Computed values

| crystal | case | method | density of states N(E) averaged over approximately EF ± 0.4 eV [states/eV per atom] |
|---|---|---|---|
| cubic dititanium carbide | C-site B (B_C), 25% B substitution | DFT (LDA) | 0.583 |